First-principles data

ScHfRh₂ (I4/mmm, #139) was studied in r2SCAN, where its shear modulus equals 41 GPa and its Young's modulus equals 114 GPa.